Computed values

* BiNa (space group P4/mmm), at p = 1.5 GPa: DFT-PBEsol change in volume -4.244 %
* AlGaSb2 (space group R3m): HSE06@PBE calculated band gap 0.89 eV